Simulation summary

Formula, System, Method, Remark, Result
amorphous HfO2 on amorphous Al2O3, O atom (bonded to 1 Al at 1.78 Å and 3 Hf at 2.02 to 2.76 Å; 2.2 Å from the defect's centre; 0.5 Å into the amorphous HfO2 from the interface) at an O vacancy (charge 0; 1.7 Å into the amorphous HfO2 from the interface) in a stack, r2SCAN ΔSCF on HSE06 geometries, atoms' shifts narrowly missed their lab check; one small model of the interface, core-level O 1s binding-energy shift (relative to the mean line inside the amorphous HfO2 without the defect) 0.60 eV
amorphous InGaZnO4 of low density (4.75 g/cm³), "O atom (of a hydroxyl; neighbours Zn at 1.90 Å (which has 4 O), In at 2.42 Å (5 O); H at 0.965 Å; 0.97 Å from the defect) at interstitial H (charge -1; as a hydroxyl; nearest metals Zn at 2.5 Å, In at 2.9 Å, Ga at 3.3 Å, Ga at 3.4 Å and Zn at 3.6 Å)", r2SCAN ΔSCF, "a learned potential made the glass; it may ionize in a larger cell; metals trap two of the electrons, and in HSE06 such forms are almost never as stable as charge +1; without the cell's charged background, about 0.2 eV higher per unit of positive charge", core-level O 1s binding-energy shift (relative to its element's mean in the defect-free film) 0.33 eV